Computed values

Q: What does HSE06 give for Ba₂RhSb (space group Amm2)?
A: The calculated energy gap including spin-orbit interaction is 0.00 eV.

Task: estimate the r²SCAN result for Sc₃RuGaAl₂Ge₂ (space group Amm2).
Answer: L* 74, CIELAB a* 3, CIE b* -5 and CIE 1976 a,b chroma 6

Task: estimate the r²SCAN result for Ca₂Cu₄SnGe₃ (space group P4̄m2).
Answer: optical absorption per unit volume of a small spherical particle in water between 400 and 700 nm 24 μm²/μm³ and optical absorption per unit volume of a small spherical particle in water between 700 and 1350 nm 5.5 μm²/μm³

Task: estimate the r2SCAN+rVV10 result for La₈SbP₃Te₄ (space group R3̄m).
Answer: average atomic basin volume of lanthanum from Bader analysis 23.8 Å3, average atomic basin volume of antimony from Bader analysis 41.3 Å3, average atomic basin volume of phosphorus from Bader analysis 33.9 Å3 and average atomic basin volume of tellurium from Bader analysis 42.6 Å3

Task: estimate the r2SCAN+U result for BiMnO(PO₄) (space group P1̄).
Answer: mean atoms-in-molecules (AIM) charge on Bi 1.98 e, mean atoms-in-molecules (AIM) charge on Mn 1.60 e, mean atoms-in-molecules (AIM) charge on P 3.86 e and mean atoms-in-molecules (AIM) charge on O -1.49 e

Task: estimate the r²SCAN result for TaCoRh (space group P6₃/mmc).
Answer: volume per atom 14 Å3/atom

Q: What does r2SCAN+rVV10 give for P4O7 (space group P21/c)?
A: The energy offset between the first and second valence bands is 0.03 eV.

Task: estimate the r2SCAN+rVV10 result for As4S5 (space group P21/m).
Answer: average atomic basin volume of arsenic from Bader analysis 22.2 Å3 and average atomic basin volume of sulfur from Bader analysis 27.6 Å3

Q: What does r²SCAN give for CuRhS₂ (space group P2₁/m)?
A: The energy offset between the first and second valence bands is 0.01 eV.

Task: estimate the r²SCAN result for Mg₂Ni₅Si₄ (space group Fmmm).
Answer: mean atoms-in-molecules (AIM) charge on Mg 1.65 e, mean atoms-in-molecules (AIM) charge on Ni -0.69 e and mean atoms-in-molecules (AIM) charge on Si 0.04 e

Task: estimate the r²SCAN result for the Mössbauer signal from 193Ir nuclei in CaTcIrSi₂ (space group I4̄m2).
Answer: δIS (Ir, rel. to Ir metal) 0.11 mm/s

Task: estimate the r²SCAN result for Hf₄Ni₃P₈ (space group P4̄m2).
Answer: Im ε_inter at ħω = 3 eV 16 and Im ε_inter at ħω = 5 eV 9.8

Q: What does r²SCAN give for Pt₂AlSi (space group P2₁/m)?
A: The Pt 5d PDOS at EF (states/eV/Pt atom) is 0.18, the Al 3p PDOS at EF (states/eV/Al atom) is 0.27 and the Si 3p PDOS at EF (states/eV/Si atom) is 0.37.

Task: estimate the r²SCAN result for the 119Sn Mössbauer spectrum of Sr2InSnO6 (space group P21/c).
Answer: isomer shift at Sn nuclei (CaSnO₃ or SnO₂ standard) 0.10 mm/s, quadrupole splitting ΔEQ of Sn -0.11 mm/s, Vzz(Sn) 1.31 ×10²¹ V/m² and ηQ(Sn) 0.18

Q: What does r²SCAN give for Cu₂AuZn₈ (space group Imm2)?
A: The first-neighbor distance r(Cu–Zn) is 2.44 Å, the distance between nearest zinc atoms is 2.55 Å and the first-neighbor distance r(Au–Zn) is 2.66 Å.

Q: What does r2SCAN+U+rVV10 give for NaCu₂MnBr₆ (space group C2/c)?
A: The Cu magnetic moment is -0.27 μ_B and the Mn magnetic moment is 4.45 μ_B.

Task: estimate the r²SCAN result for CmIr₂ (space group Fd3̄m).
Answer: K0 208 GPa

Task: estimate the r²SCAN result for Mg₉Cu₂Al₃Si₇ (space group P6̄).
Answer: first-neighbor distance r(Cu–Si) 2.34 Å, first-neighbor distance r(Al–Si) 2.52 Å and first-neighbor distance r(Mg–Si) 2.66 Å

Task: estimate the r²SCAN result for VFe₄Ni₃ (space group Immm).
Answer: average atomic basin volume of vanadium from Bader analysis 9.5 Å3, average atomic basin volume of iron from Bader analysis 11.5 Å3 and average atomic basin volume of nickel from Bader analysis 12.3 Å3

Q: What does r²SCAN give for CuAu-type LiBi?
A: The optical absorption per unit volume of a small spherical particle in water between 400 and 700 nm is 20 μm²/μm³ and the optical absorption per unit volume of a small spherical particle in water between 700 and 1350 nm is 6.2 μm²/μm³.

Q: What does r²SCAN give for CuNpO₄ (space group P2₁/c)?
A: The effective mass mn* for electrons 10° away from the a axis is 1.6 mₑ, the electron effective mass me* along the b direction is 2.0 mₑ and the effective electron mass at 10° to the ab-plane normal is 7.5 mₑ.

Task: estimate the r2SCAN+rVV10 result for RbCa₂Cl₅ (space group Immm).
Answer: modulus of the calcium nuclear quadrupole coupling e²Qq/h 0.952 MHz and frequency of the uppermost Ca NQR line 0.203 MHz

Q: What does r2SCAN+rVV10 give for RbTlSiSe2S (space group C2/m)?
A: The enthalpy of formation is -0.9 eV per atom.

Task: estimate the r²SCAN result for TiCo₃H (space group Pm3̄m).
Answer: Vzz(Ti) 0.00 ×10²¹ V/m², Vzz(Co) -1.07 ×10²¹ V/m², ηQ(Co) 0.00, modulus of the cobalt nuclear quadrupole coupling e²Qq/h 10.9 MHz, frequency of the uppermost Co NQR line 2.34 MHz and Vzz(H) 0.00 ×10²¹ V/m²

Q: What does HSE06 give for AgNb(PO₄)₂ (space group C2/m)?
A: The calculated electronic band gap is 3.0 eV.

Task: estimate the r2SCAN+U result for AgBiCuO₄ (space group Imma).
Answer: Vzz(Cu) -11.4 ×10²¹ V/m², ηQ(Cu) 0.18, modulus of the copper nuclear quadrupole coupling e²Qq/h 60.5 MHz and frequency of the uppermost Cu NQR line 30.4 MHz

Q: What does r²SCAN give for Zn4InGaO7 (space group P63/mmc)?
A: The mh* (ab plane) is 1.6 mₑ.

Q: What does r²SCAN give for Hf₃Co₂Cu (space group P4/mmm)?
A: The DOS(EF) (with SOC) is 0.50 per eV per atom and the cohesion energy calculated with SO coupling is 5.51 eV per atom.

Q: What does r2SCAN+U+rVV10 give for rubidium tetrachloroferrate(III) (RbFeCl₄) (space group Pnma)?
A: The density is 2.64 g/cm³.

Q: What does r²SCAN give for Ho₂RhSi₃ (space group P6₃/mmc)?
A: The shear modulus μ is 78.4 GPa, the modulus of elasticity is 192 GPa, the Poisson ratio is 0.22, the density is 7.67 g/cm³, the B is 110 GPa and the A^U is 0.31.

Task: estimate the r2SCAN+U result for TlPbNpCl6 (space group P-31c).
Answer: energy above hull (E_hull) 60 meV/atom and density 4.53 g/cm³

Q: What does r²SCAN give for RbKCrO4 (space group P21/m)?
A: The average atomic basin volume of rubidium from Bader analysis is 25.6 Å3, the average atomic basin volume of potassium from Bader analysis is 18.7 Å3, the average atomic basin volume of chromium from Bader analysis is 7.2 Å3 and the average atomic basin volume of oxygen from Bader analysis is 17.8 Å3.